DFT results

According to r²SCAN+rVV10, a polar o-phase (Pca21) Hf₀.₅Zr₀.₅O₂ (101) film with 8 layers of metal ions and vacuum on both sides (polar direction c, Hf/Zr/Hf/Zr plane sequence, each surface loses 3 O per 37 Å² cell and gains 2 F per O lost) (remark: not checked against measurements; it may have no barrier to the lower form; only metastable) has a mean bond length of F bound to 4 cations (inside the film) of 2.38 Å and a mean Bader charge of F bound to 4 cations (inside the film) of -0.80 e.